Calculated properties

1. amorphous In-Ga-Zn oxide (In:Ga:Zn = 1:2:1), O atom (bonded to 3 Ga; to 1 In and 2 Ga without the defect; 3.93 Å from the defect) at an O vacancy (charge 0; the missing O was bonded to 3 In and 1 Ga; nearest metals In at 1.3 Å, Ga at 2.0 Å, In at 2.4 Å, In at 2.5 Å and Zn at 3.1 Å): HSE06 on r2SCAN geometries (remark: such values missed their lab check; a learned potential made the glass) ¹⁷O quadrupole coupling constant (C_Q) 5.61 MHz
2. a-In-Ga-O (cation ratio In:Ga = 2:1), O atom (bonded to 2 In and 1 Ga at 1.94 to 2.16 Å), no defects, quench #1: LAK on r2SCAN geometries (remark: such values missed their lab check; a learned potential made the glass) ¹⁷O quadrupole coupling constant (C_Q) 4.17 MHz
3. amorphous InGaZnO₄, O atom (bonded to 3 In; 3.36 Å from the defect) at interstitial H (charge -1; as a hydroxyl; nearest metals Ga at 2.3 Å, In at 2.8 Å, In at 2.9 Å, In at 3.2 Å and In at 3.3 Å): LAK on r2SCAN geometries (remark: such values missed their lab check; a learned potential made the glass; it may ionize in a larger cell; metals trap two of the electrons, and in HSE06 such forms are almost never as stable as charge +1) ¹⁷O quadrupole coupling constant (C_Q) 4.22 MHz
4. amorphous 1:4:1 indium-gallium-zinc oxide, O atom (bonded to 1 In and 2 Ga; 2.63 Å from the defect) at an O vacancy holding two H (charge +2; as one H on metal and a hydroxyl; the missing O was bonded to 1 In and 2 Ga; nearest metals Ga at 1.6 Å, Ga at 2.0 Å, In at 2.6 Å, Ga at 3.2 Å and Ga at 3.3 Å): HSE06 on r2SCAN geometries (remark: such values missed their lab check; a learned potential made the glass) ¹⁷O quadrupole coupling constant (C_Q) 5.63 MHz
5. amorphous 2:1:1 indium-gallium-zinc oxide, O atom (bonded to 1 In, 1 Ga and 1 Zn; 3.95 Å from the defect) at interstitial H (charge -1; as H on metal; nearest metals Zn at 1.6 Å, Ga at 1.8 Å, In at 3.0 Å, In at 3.2 Å and Zn at 3.3 Å): r2SCAN meta-GGA (remark: such values missed their lab check; a learned potential made the glass; usually not the lowest form at this charge; the sign means little, as η is near 1) ¹⁷O quadrupole coupling constant (C_Q) -5.00 MHz, asymmetry η_Q of the quadrupole coupling tensor 0.96
6. amorphous 1:3:6 indium-gallium-zinc oxide, O atom (bonded to 2 Ga and 1 Zn; 3.76 Å from the defect) at interstitial H (charge -1; as a hydroxyl; nearest metals Zn at 2.5 Å, Zn at 2.6 Å, Zn at 2.7 Å, Ga at 2.8 Å and Ga at 2.8 Å): r2SCAN meta-GGA (remark: such values missed their lab check; a learned potential made the glass; metals trap two of the electrons, and in HSE06 such forms are almost never as stable as charge +1) ¹⁷O quadrupole coupling constant (C_Q) 5.69 MHz, asymmetry η_Q of the quadrupole coupling tensor 0.59
7. a-Ga-Zn-O (cation ratio Ga:Zn = 1:1), O atom (bonded to 2 Ga and 1 Zn at 1.80 to 1.93 Å), no defects, quench #1: r2SCAN with semicore states (remark: such values missed their lab check; a learned potential made the glass) ¹⁷O quadrupole coupling constant (C_Q) 5.48 MHz
8. amorphous 3:2:1 indium-gallium-zinc oxide, O atom (bonded to 1 In, 1 Ga and 1 Zn; 3.29 Å from the defect) at an O vacancy holding one H (charge -1; as H on metal; the missing O was bonded to 3 In and 1 Ga; nearest metals Ga at 1.6 Å, In at 1.7 Å, In at 2.3 Å, In at 2.5 Å and Ga at 3.7 Å): LAK on r2SCAN geometries (remark: such values missed their lab check; a learned potential made the glass; it may ionize in a larger cell; metals trap two of the electrons, and in HSE06 such forms are almost never as stable as charge +1) ¹⁷O quadrupole coupling constant (C_Q) 4.54 MHz
9. amorphous 1:1:4 indium-gallium-zinc oxide, O atom (bonded to 1 In, 1 Ga and 2 Zn at 1.87 to 2.19 Å), no defects, quench #4: r2SCAN meta-GGA (remark: such values missed their lab check; a learned potential made the glass) ¹⁷O quadrupole coupling constant (C_Q) -1.81 MHz, asymmetry η_Q of the quadrupole coupling tensor 0.68
10. amorphous 4:2:3 indium-gallium-zinc oxide, O atom (bonded to 2 In and 1 Zn; to 3 In and 1 Zn without the defect; 3.25 Å from the defect) at interstitial H (charge -1; as H on metal; nearest metals In at 1.8 Å, Zn at 1.8 Å, Ga at 2.8 Å, In at 2.9 Å and Zn at 3.0 Å): LAK on r2SCAN geometries (remark: such values missed their lab check; a learned potential made the glass; usually not the lowest form at this charge) ¹⁷O quadrupole coupling constant (C_Q) 2.21 MHz
11. a-In-Zn-O (cation ratio In:Zn = 1:3), O atom (bonded to 1 In and 3 Zn at 1.95 to 2.21 Å), no defects, quench #2: LAK on r2SCAN geometries (remark: such values missed their lab check; a learned potential made the glass) ¹⁷O quadrupole coupling constant (C_Q) -2.04 MHz
12. amorphous 2:2:1 indium-gallium-zinc oxide, O atom (bonded to 2 Ga and 1 Zn at 1.82 to 2.04 Å), no defects, quench #4: LAK on r2SCAN geometries (remark: such values missed their lab check; a learned potential made the glass) ¹⁷O quadrupole coupling constant (C_Q) 5.70 MHz
13. amorphous 10:1:1 indium-gallium-zinc oxide, O atom (bonded to 4 In; 3.12 Å from the defect) at an O vacancy (charge +2; the missing O was bonded to 3 In and 1 Zn; nearest metals In at 2.5 Å, In at 2.5 Å, In at 2.6 Å, Zn at 2.7 Å and In at 3.3 Å): r2SCAN meta-GGA (remark: such values missed their lab check; a learned potential made the glass) ¹⁷O quadrupole coupling constant (C_Q) -2.07 MHz, asymmetry η_Q of the quadrupole coupling tensor 0.78
14. amorphous 3:1:2 indium-gallium-zinc oxide, O atom (bonded to 2 In and 1 Ga; 3.73 Å from the defect) at an O vacancy (charge +2; the missing O was bonded to 3 In; nearest metals In at 2.1 Å, In at 2.2 Å, In at 2.6 Å, In at 2.7 Å and Zn at 3.6 Å): LAK on r2SCAN geometries (remark: such values missed their lab check; a learned potential made the glass) ¹⁷O quadrupole coupling constant (C_Q) 4.51 MHz
15. amorphous In-Ga-Zn oxide (In:Ga:Zn = 1:3:2), O atom (bonded to 1 Ga and 3 Zn; 3.99 Å from the defect) at an O vacancy holding one H (charge +1; as H on metal; the missing O was bonded to 1 In and 2 Ga; nearest metals Ga at 1.8 Å, In at 2.1 Å, Ga at 2.8 Å, Ga at 3.2 Å and Ga at 3.2 Å): HSE06 on r2SCAN geometries (remark: such values missed their lab check; a learned potential made the glass) ¹⁷O quadrupole coupling constant (C_Q) 3.09 MHz
16. amorphous In₂O₃, O atom (bonded to 3 In; to 4 In without the defect; 2.45 Å from the defect) at an O vacancy holding one H (charge +1; as H on metal; the missing O was bonded to 3 In; nearest metals In at 1.6 Å, In at 2.2 Å, In at 2.4 Å, In at 3.1 Å and In at 3.8 Å): HSE06 on r2SCAN geometries (remark: such values missed their lab check; a learned potential made the glass; includes a lasting rearrangement of the glass) ¹⁷O quadrupole coupling constant (C_Q) 4.44 MHz
17. amorphous Ga-Zn oxide (Ga:Zn = 2:1), O atom (bonded to 1 Ga and 3 Zn; 3.97 Å from the defect) at interstitial H (charge -1; as a hydroxyl; nearest metals Zn at 2.4 Å, Zn at 2.5 Å, Zn at 2.6 Å, Zn at 2.8 Å and Ga at 2.8 Å): HSE06 on r2SCAN geometries (remark: such values missed their lab check; a learned potential made the glass; metals trap two of the electrons, and in HSE06 such forms are almost never as stable as charge +1; includes a lasting rearrangement of the glass) ¹⁷O quadrupole coupling constant (C_Q) 1.81 MHz
18. amorphous 4:1:1 indium-gallium-zinc oxide, O atom (bonded to 3 In and 1 Zn; 2.82 Å from the defect) at an O vacancy holding one H (charge -1; as H on metal; the missing O was bonded to 3 In and 1 Ga; nearest metals In at 2.2 Å, In at 2.2 Å, Ga at 2.6 Å, In at 2.9 Å and In at 3.0 Å): HSE06 on r2SCAN geometries (remark: such values missed their lab check; a learned potential made the glass; metals trap two of the electrons, and in HSE06 such forms are almost never as stable as charge +1; includes a lasting rearrangement of the glass) ¹⁷O quadrupole coupling constant (C_Q) -2.76 MHz
19. a-In-Ga-O (cation ratio In:Ga = 3:1), O atom (bonded to 3 In; 2.90 Å from the defect) at an O vacancy holding two H (charge +2; as one H on metal and a hydroxyl; the missing O was bonded to 1 In and 2 Ga; nearest metals In at 1.8 Å, Ga at 1.8 Å, Ga at 2.7 Å, Ga at 2.9 Å and Ga at 3.5 Å): HSE06 on r2SCAN geometries (remark: such values missed their lab check; a learned potential made the glass) ¹⁷O quadrupole coupling constant (C_Q) -3.08 MHz
20. a-In-Ga-O (cation ratio In:Ga = 1:2), O atom (bonded to 3 Ga at 1.87 to 1.93 Å), no defects, quench #2: r2SCAN meta-GGA (remark: such values missed their lab check; a learned potential made the glass) ¹⁷O quadrupole coupling constant (C_Q) 5.88 MHz, asymmetry η_Q of the quadrupole coupling tensor 0.43
21. amorphous In-Ga-Zn oxide (In:Ga:Zn = 5:1:3), O atom (bonded to 2 In and 2 Zn; 3.59 Å from the defect) at an O vacancy holding one H (charge +1; as H on metal; the missing O was bonded to 3 In and 1 Zn; nearest metals In at 2.0 Å, In at 2.4 Å, In at 2.5 Å, Zn at 2.9 Å and In at 3.4 Å): HSE06 on r2SCAN geometries (remark: such values missed their lab check; a learned potential made the glass; the structure isn't a minimum in HSE06) ¹⁷O quadrupole coupling constant (C_Q) 2.58 MHz
22. a-In-Zn-O (cation ratio In:Zn = 1:5), O atom (bonded to 1 In and 3 Zn; 3.28 Å from the defect) at an O vacancy (charge 0; the missing O was bonded to 3 In; nearest metals In at 1.8 Å, In at 1.9 Å, In at 2.3 Å, Zn at 3.1 Å and Zn at 3.2 Å): LAK on r2SCAN geometries (remark: such values missed their lab check; a learned potential made the glass) ¹⁷O quadrupole coupling constant (C_Q) 0.63 MHz
23. amorphous Ga₂O₃, O atom (bonded to 3 Ga; 2.93 Å from the defect) at interstitial H (charge -1; as a hydroxyl; nearest metals Ga at 2.6 Å, Ga at 2.6 Å, Ga at 2.8 Å, Ga at 2.9 Å and Ga at 3.1 Å): HSE06 on r2SCAN geometries (remark: such values missed their lab check; a learned potential made the glass; metals trap two of the electrons, and in HSE06 such forms are almost never as stable as charge +1; includes a lasting rearrangement of the glass) ¹⁷O quadrupole coupling constant (C_Q) 6.17 MHz
24. amorphous 1:1:2 indium-gallium-zinc oxide, O atom (bonded to 4 Zn; 2.90 Å from the defect) at an O vacancy holding one H (charge +1; as H on metal; the missing O was bonded to 1 In, 1 Ga and 2 Zn; nearest metals Zn at 2.0 Å, Zn at 2.0 Å, In at 2.2 Å, Ga at 2.5 Å and Zn at 3.4 Å): HSE06 on r2SCAN geometries (remark: such values missed their lab check; a learned potential made the glass) ¹⁷O quadrupole coupling constant (C_Q) 3.04 MHz
25. a-In-Zn-O (cation ratio In:Zn = 1:2), O atom (bonded to 1 In and 3 Zn at 1.96 to 2.21 Å), no defects, quench #1: r2SCAN meta-GGA (remark: such values missed their lab check; a learned potential made the glass) ¹⁷O quadrupole coupling constant (C_Q) 4.52 MHz, asymmetry η_Q of the quadrupole coupling tensor 0.35